Calculated properties

compound; case; method; remark; result
isolated slab with 4 metal-atom layers built from bulk ferroelectric Pca21 ZrO2 in the (100) orientation; polar axis c, with 2 × (O replaced by 2 F) on each face per 26 Å² cell; HSE06 on r2SCAN+rVV10 geometries; "not checked against measurements; the bare film is only metastable"; "reaction energy ΔEr of the pristine film with HF, releasing H2O, per O replaced by 2 F (negative if favourable) -2.295 eV; ΔIP vs. bare film (bulk VBM reference, mean of both surfaces) 1.61 eV"
alpha-Al2O3; W dopant on an Al site, net spin 1 μB at charge -2 and 0 μB at charge -3; HISS + one-dimensional multiphonon theory with HSE06 coupling; "one charge is never the lowest (negative U); one vibration describes it poorly; a lower state was found; depends on where the coupling is taken; such values missed their lab check badly, and real capture can be far faster"; electron capture cross-section σn at 300 K via direct multiphonon emission, defect charge q = -2 before capture 4.4e-20 cm²
a-Ga-Zn-O (cation ratio Ga:Zn = 1:2); "O atom (neighbours Zn at 1.92 Å (which has 4 O), Zn at 1.93 Å (4 O), Zn at 2.02 Å (3 O), Zn at 2.06 Å (5 O); 3.53 Å from the defect) at an O vacancy (charge 0; the missing O was bonded to 1 Ga and 3 Zn; nearest metals Zn at 1.7 Å, Zn at 1.8 Å, Zn at 1.9 Å, Ga at 3.0 Å and Zn at 3.2 Å)"; HSE06 ΔSCF on r2SCAN geometries; "not checked against measurements; a learned potential made the glass; includes a lasting rearrangement of the glass"; O 1s core-level shift (CLS) from the mean O binding energy in the pristine film -0.82 eV
a 3-atom Mg cluster on bare Si(100), with buckled dimers (p(2×2)); lowest flat-lying form; r2SCAN+rVV10; -; "minimum intra-cluster Mg-Mg bond length 3.06 angstrom; shortest bond length to surface Si 2.59 angstrom; ms of the cluster (Hirshfeld, net) 0.3 μB; cluster–substrate binding energy excluding the relaxation of the detached cluster (positive = bound) 5.88 eV"
V_O + N near the interface of a-HfO2 on a-SiO2 (model 2); 0.3 Å into the amorphous HfO2 from interface 1; TASK; "one site in one model; the glass itself may hold the carrier; the passivant doesn't stay bonded at the defect; includes a wider rearrangement of the stack; its depth differs with its charge; the same calculation in HSE06 missed its lab check"; "defect level (+5/+4) above EV of a-HfO2 0.24 eV; defect level (+4/+1) above EV of a-HfO2 0.88 eV"
reaction in which OH⁻ cleaves the Ge–N bond of GeF3-NHGe(OH)3, a model fragment of an oxidised germanium nitride surface, in an aqueous medium; 3 further explicit waters, etchant at 1 mol/L, associative path; ωB97M-V/C-PCM//B3LYP-D4; this method missed its lab check; "ΔG of the reactant complex vs. separated reactants (25 °C) -15.5 kJ mol⁻¹; relative Gibbs energy of intermediate 1 (adduct, 25 °C, separated reactants = 0) -49.6 kJ mol⁻¹; ΔG(IM2) relative to isolated reactants (adduct, T = 25 °C) -121.3 kJ mol⁻¹; Int3 adduct free energy vs. free reactants (25 °C) -97.4 kJ mol⁻¹; Gibbs energy ΔG of the 2-fold H-transfer transition state TS4 referenced to the separate reactants at 25 °C -78.3 kJ mol⁻¹; ΔG of adduct intermediate IM4 with respect to the separate reactants at 25 °C -134.2 kJ mol⁻¹"
hydroxylated m-HfO2(-111) with terminal and bridging OH coverages of 2.3 and 2.3 nm⁻²; "surface Hf atom (bonded to 6 O, and to O of the adsorbate; 1.5 Å below the adsorbate-free surface's top heavy atom; one of 2 alike) beside intact adsorbed Hf(OtBu)4, coverage 0.57 per nm²"; r2SCAN on r2SCAN+rVV10 geometries; -; "Bader effective charge of hafnium in the ground state 2.67 e; Bader charge on Hf in the core-hole state, including the charge of the hole 2.82 e; range (max − min) of Hf 4f7/2 shifts over like atoms in the initial-state approximation 0.25 eV"
β-ZrF4(-111); ligand transfer F* + TiCl4 → Cl* + TiFCl3, which hands Cl to a top Zr atom (originally bonded to 6 F), 1.80 nm² cell; rev-vdW-DF2//r2SCAN+rVV10; "r2SCAN+rVV10 missed its lab check on barriers; a higher saddle may lie on the way"; "energy barrier from the adsorbed state 0.27 eV; apparent activation barrier relative to the separated reactants -0.06 eV; backward barrier from the adsorbed product state 0.23 eV; overall barrier including desorption (largest rise from any state to a later one) 0.42 eV"
HCOOH(a) → HCOO(a) + H(a) on the Ir(111) surface with a preadsorbed chlorine density of 7.8 atoms/nm²; 1.03 nm² cell; r2SCAN+rVV10//rev-vdW-DF2; "not checked against measurements; the search may have missed a lower arrangement of the layer"; energy change of the surface reaction, each species adsorbed on its own 0.01 eV
SiH2(OH)-SiH3 + HF + H3O⁺ (aqueous Si–Si cleavage, Si cluster model); 3 further explicit waters, etchant at 1 mol/L, its parts already together, associative path; r2SCAN-D4/SMD//B3LYP-D4; this method missed its lab check; "ΔG of the reactant complex vs. separated reactants (25 °C) 23.8 kJ mol⁻¹; G_rel of the 1st TS (Si–F formation with 3-fold H transfer, 25 °C, separated reactants as reference) 45.2 kJ mol⁻¹; Gibbs energy of the addition intermediate at 25 °C measured from the isolated reactants 17.8 kJ mol⁻¹; Gibbs energy at 25 °C of the second activated complex (Si–Si bond scission and 3 hydrogen transfers) taking the separated reactants as zero 102.4 kJ mol⁻¹; ΔG of the product complex vs. separated reactants (25 °C) -93.5 kJ mol⁻¹"
bare tetragonal W2N(001), of the β-Mo2N type; ordered monolayer of the thiol C12H26S (R-SH → RS* + ½ H2, R = dodecyl), 5.46 molecules per nm², 1 per cell; r2SCAN+rVV10 on rev-vdW-DF2 geometries; "this kind of calculation missed its lab check; such changes were mostly too negative"; work function change upon coating -0.77 eV
beta-Ga2O3; Be dopant on a Ga site, charge +1, spin 1, on the Ga site with 4 O at a mean 1.84 Å, about C1 symmetry, nucleus: O with 1 Be at 1.79 Å and 2 Ga at 2.15 to 2.18 Å, with the most spin; r2SCAN on HSE06 geometries; a lower, rearranged state exists; "¹⁷O CQ -12.4 MHz; spin density integrated over the atom's Voronoi cell 0.856 electrons"
Rh_6 supported on α-cristobalite SiO2(101) at a surface NH2 coverage of 4.9 nm⁻²; lowest form found, unreacted with the surface; rev-vdW-DF2; "the same calculation in r2SCAN+rVV10 missed its lab check; may include a change of the surface itself; includes a change of depth between the clusters; rests on an intact structure that is metastable against reacting with the surface; the surface is metastable, as it has a lower form"; E_4 + E_2 − EN (adsorbed clusters, N the total number of atoms) 1.83 eV
transition state of the gas-phase ligand exchange W(CH3)6 + SiH3N(CH3)2 → W(N(CH3)2)(CH3)5 + SiH3CH3; singlet path; ωB97X-D3(BJ); -; "bond-forming Si···C distance 2.13 angstrom; Mayer bond order of the incipient Si···C bond 0.68"
a-In-Ga-O (cation ratio In:Ga = 1:2); "O atom (neighbours Ga at 1.88 Å (which has 4 O), Ga at 1.93 Å (4 O), In at 2.12 Å (6 O); 2.1 Å from the defect) at an O vacancy (charge +2; the missing O was bonded to 3 In and 1 Ga; nearest metals Ga at 2.3 Å, In at 2.3 Å, In at 2.4 Å, In at 2.7 Å and Ga at 2.9 Å), 1 eV broadening, energy scale calibrated to ZnO's measured peak"; LAK with a full core hole on r2SCAN geometries; "not checked against measurements; a learned potential made the glass"; "X-ray absorption cross-section σ at O K-edge peak 1 of 2 1.22 Mb; O K-edge XAS intensity at the top of peak 2 of 2 (as a cross section) 0.79 Mb"
AlH2(acac)* → AlH2* + acac* over the Al-terminated Ni2Al3(10-11) slab; acac: acetylacetonate; harmonic transition-state theory on r2SCAN+rVV10//rev-vdW-DF2; "the same calculation in rev-vdW-DF2 missed its lab check on barriers; the saddle has no imaginary mode on a rigid slab; the barrier may be far too high, as the path may not begin at the reactant's lowest pose"; "log10 kb (s⁻¹ per site, unit coverages) at 300 °C 7.6; log10 of the reaction probability per gas-surface collision at 300 °C 0.0"